Calculated properties

SiC in P63mc, interstitial Cu at the double Shockley stacking fault (6,2) on (0001), 4H polytype, Zhdanov numbers counted towards the Si face, charge +1 | HSE06 on r²SCAN geometries (VASP) (remark: not checked against measurements; the roomier sites of the hexagonal layers at the fault's edges weren't tried; uncertain by about 0.01 eV from the potential step across the fault) | fault segregation energy, minimum-energy site near the middle of the polar fault, negative for attraction, relative to the guest's lower-energy side 0.006 eV
zinc-blende SiGe, sulfur-for-silicon substitution (SSi), an ordered alloy, charge +1, spin 1/2, about Td symmetry, nucleus: S with 4 Ge at 2.51 Å, part of the defect, 2.51 Å from the atom with the most spin | r²SCAN on HSE06 geometries (remark: the isotropic part lacks core polarization) | A_iso(³³S) 360 MHz | uniaxial hyperfine constant (A∥ − a)/2 of sulfur-33 0.00 MHz
C in Fd-3m, Be on C's site next to O on C's site, net spin 1 μB at charge -1 and 0 μB at charge -2 | DD-r²SCAN | configuration-coordinate difference ΔQ between the q = -1 and q = -2 equilibrium geometries 0.63 amu^½ Å | largest single-atom relaxation between charge states -1 and -2 0.14 Å
beta-trisilicon tetranitride, bismuth-for-silicon substitution (BiSi), charge 0, spin 1/2, about Cs symmetry, nucleus: Bi with 4 N at 2.09 to 2.11 Å, part of the defect, 2.11 Å from the atom with the most spin | r²SCAN on HSE06 geometries (remark: this charge is never the stable one) | N↑ − N↓ in the atom's Voronoi cell 0.207 electrons
protolytic elimination of HCl from MoOCl2F2 + HF to form MoOClF3 in the gas phase | PBE0-D3(BJ)//ωB97X-D3(BJ) (remark: the same calculation in ωB97M-V missed its lab check on activation energies) | H(TS) − H(separated reactants) at 298 K on the singlet (S = 0) surface 23.1 kJ/mol
hafnium(IV) oxide (HfO2) in No. 29, scandium-for-hafnium substitution complexed with a magnesium-for-hafnium substitution (ScHf–MgHf), charge 0, spin 1/2, about C1 symmetry, nucleus: Hf with 7 O at 2.05 to 2.21 Å, 2.16 Å from the atom with the most spin | PBEsol on HSE06 geometries (remark: a lower, rearranged state exists; the electron may be partly the host's own; the isotropic part lacks core polarization) | Hf-177 isotropic HFCC -14.5 MHz | ¹⁷⁷Hf dipolar HFC A_dip (A∥ = A_iso + 2A_dip) 0.61 MHz
InAs (space group F-43m) doped with Hg to 1.1×10²¹ cm⁻³ (6.25% substitution of In), regular array of uncharged dopant atoms, r2SCAN+rVV10-optimized cell of the undoped host, spin-orbit effects omitted | LAK on r²SCAN geometries (remark: not checked against measurements) | cell volume times rms matrix element of the dopant potential between valence states separated by 0.73 Å⁻¹ and lying 0.26 eV from the band edge 110 eV Å³
HF2⁻-mediated aqueous cleavage, with NH4⁺, of the Si-Si bond of Si(OH)F-Si on a cage edge, in a ten-atom silicon cluster model capped with H mimicking a (100) face, associative mechanism, 3 additional explicit waters, preformed etchant complex at 1 mol/L | PBE0-D3(BJ)/SMD//B3LYP-D4 (remark: this method missed its lab check) | Gibbs energy change ΔG for forming the prereaction complex from the separated reactants at 25 °C 10.3 kJ/mol | Gibbs activation energy ΔG‡ of TS1 measured from the separate reactants (2 H transfers with formation of the Si-F bond, 25 °C) 40.9 kJ/mol | G(first intermediate, adduct) − G(separated reactants) at 25 °C 18.5 kJ/mol | free energy of the second transition state (Si–Si bond breaking) with respect to the isolated reactants at 25 °C 47.1 kJ/mol | second-intermediate free energy referenced to the free reactants (bond broken, entering group bonded to the centre, 25 °C) 35.7 kJ/mol | Gibbs energy ΔG of the post-reactive complex relative to the reactants at infinite separation (25 °C) -77.3 kJ/mol
bromellite (beryllium monoxide), antimony-for-beryllium substitution (SbBe), +3 charge state, 1 × 10²⁰ defects per cm³, at 300 K within the relaxation time approximation, excluding scattering by free carriers | r²SCAN + T-matrix and Boltzmann transport (remark: this method missed its lab check on dopants that give free carriers; the defect's scattering is probably a little low; its structure depends on the supercell's size) | vibrational frequency below which modes carry 50% of the phonon heat flux 10 THz | mean free path below which phonons carry 50% of the heat 27 nm
gaseous PCl2(NiPr2), name: dichloro(diisopropylamino)phosphine | binary-encounter-Bethe (BEB) theory on G0W0 levels//ωB97X-D3(BJ) (remark: not checked against measurements) | electron-impact ionisation rate coefficient for Maxwellian electrons at kT = 2 eV 6.7e-16 m³/s | electron-impact ionisation rate coefficient for Maxwellian electrons at kT = 3 eV 5.7e-15 m³/s | electron-impact ionisation rate coefficient for Maxwellian electrons at kT = 5 eV 3.9e-14 m³/s | electron-impact ionisation rate coefficient for Maxwellian electrons at kT = 10 eV 2.1e-13 m³/s
the reaction Ir(CH2CHCHCH2)(Cp)* → Ir(CH2CHCCH2)(Cp)* + H* on Ir(211) precovered with 7.7 CO per nm², 1.82 nm² cell | rev-vdW-DF2 | d(C–H) at the transition state for the bond being cleaved 1.30 Å | rigid-slab imaginary frequency at the first-order saddle point, given as a positive number 248 cm⁻¹ | Q_ads^TS (Bader, net) 0.46 e | zero-point energy correction to the forward activation energy -0.18 eV
gaseous Pt(NH2)F5 | ωB97X-D3(BJ) | dipole moment 7.77 D
bare (0001)-oriented rhenium surface, ordered monolayer of the phosphonic acid C10H6F17O3P (R-PO(OH)2 → RPO3H* + ½ H2, R = 1H,1H,2H,2H-perfluorodecyl), 3.05 molecules per square nanometre, with 1 in the computational cell | rev-vdW-DF2 (remark: this kind of calculation missed its lab check) | SAM thickness (uncoated surface's top atom to molecules' top atom, H atoms excluded) 13.6 Å
gas-phase dissociation BMe3(thf) → BMe3 + THF, thf: tetrahydrofuran | B2GP-PLYP-D3(BJ)//ωB97X-D3(BJ) (remark: not checked against measurements) | energy required to break the bond at T = 0 K 0.28 eV
polar Pca2_1 ZrO2(001) slab between the (111) faces of two iridium electrodes shorted together, 8 cation layers, mismatch taken up by straining the fcc Ir, abrupt interfaces, no domain walls, P = 0 taken at cubic fluorite | TASK on r²SCAN+rVV10 geometries (remark: the same calculation in r2SCAN+rVV10 missed its lab check; the electrode is strained by up to 6.2%; includes any change in the interface's bonding) | change in the interfacial barrier E_C − E_F on ferroelectric switching (P away from minus toward the electrode) 0.04 eV
Si(001)-2×1 with the top layer replaced by Ge, H-covered elsewhere, band of the symmetric Ge-Si stretch of SiH2 bonded to two Ge (one mode per cell) at the reacting site before the step SiH2* → Si* + H2(g) (bridging the two atoms of one dimer (Ge and Ge)), simulation cell of 2.4 nm² | r²SCAN+rVV10 (remark: not checked against measurements) | per-cell infrared absorption intensity for light polarized normal to the surface 0.4 km/mol